Crystal & System & Method & Remark & E_seg relative to a substitutional site in bulk Ir (negative if bound) [eV] \\
\hline
Ti at the Σ5 (001) twist grain boundary in fcc Ir & substituting on the most open Ir site, one solute atom per 0.74 nm² & DFT-r2SCAN & this method missed its lab check & 0.02 \\